First-principles data

## bare AlN(10-10) surface, surface Al atom (bonded to 3 N, and to F of the adsorbate; 0.1 Å above the adsorbate-free surface's top heavy atom; one of 2 alike) beside reacted BF3 (split into BF2 (on Al and N) and F (on Al)), at a coverage of 1.08/nm²
PBEsol ΔSCF on r²SCAN+rVV10 geometries results
remark: its lab check passed, but had no case like this; its calibration, in a metal, may not carry over; other products may be lower
BE(Al 2p3/2) relative to E_vac of the surface prior to adsorption (single-line experimental calibration): 78.35 eV

## hydroxylated α-Al2O3(0001) (15.3 bridging OH/nm²), Al atom (in AlBr2; bonded to 2 Br, and to 3 O of the surface) of the adsorbed product of the step O-H* + AlBr3 → O-AlBr2* + HBr, at a coverage of 0.73/nm²
PBEsol ΔSCF on r²SCAN+rVV10 geometries results
remark: its lab check passed, but had no case like this; its calibration, in a metal, may not carry over; the product may have lower forms
BE(Al 2p3/2) relative to E_vac of the surface prior to adsorption (single-line experimental calibration): 78.40 eV

## clean (111) surface of aluminum, Al atom (in CH3Al; bonded to C, and to 3 Al of the surface) of the adsorbed product of the step AlMe2* → AlMe* + Me* (earlier: AlMe3 monomer dissociates at its bond to Me), at a coverage of 0.91/nm²
PBEsol ΔSCF on r²SCAN+rVV10 geometries results
remark: its lab check passed, but had no case like this; the product may have lower forms
Al 2p3/2 core-level binding energy (CLBE, Fermi-level reference, aligned to one measured peak): 72.54 eV
Al 2p3/2 BE shift from the substrate signal: -0.10 eV

## (101) surface of α-cristobalite SiO2 with a single-silanol density of 4.9 nm⁻², Al atom (in C4H10AlO3; bonded to 2 C, and to 2 O of the surface) of the adsorbed product of the step O-AlEt2* + O3 → O-AlEt(CH2CH2-OOOH)* (earlier: AlEt3 monomer binds at O-H and loses Et as C2H6), at a coverage of 0.61/nm²
r²SCAN ΔSCF on r²SCAN+rVV10 geometries results
remark: its lab check passed, but had no case like this; its calibration, in a metal, may not carry over; the product may have lower forms
BE(Al 2p3/2) relative to E_vac of the surface prior to adsorption (single-line experimental calibration): 79.05 eV